Computed values

| Compound | Space group | System | Functional | Ionization potential (IP) [eV] |
|---|---|---|---|---|
| VMoO5 | P4/n | sheet, 2 layers | r2SCAN+rVV10 | 6.44 |